Calculated properties

r2SCAN gives Nb3Ru [Pm-3n] a bulk elastic modulus of 220 GPa.
LDA predicts that VInSbF6 [No. 143] (-1% biaxial strain in the (0001) plane) has a calculated band gap of 0.60 eV.
PET-MAD-S 1.6 (machine-learned potential) gives Ag3PS4 [P-43m] (remark: without LO-TO splitting) a highest-frequency Γ mode without LO–TO splitting of 472 cm⁻¹.
PBEsol predicts that Rh2CdIn [No. 123] has a formation energy from the elements of -0.30 eV atom⁻¹.
GFN1-xTB (tight binding) gives Rh7Ga [No. 225] an atomic volume of 13.6 Å³/atom.
GW (G0W0 from HSE06) predicts that CaClI [No. 12] has a calculated band gap of 6.75 eV.
HSEsol predicts that ScAlN2 [No. 166] has a calculated band gap of 1.50 eV.
PBEsol gives HfNbC2 [No. 59] a resistivity ρ at 300 K of 22.4 μΩ-cm.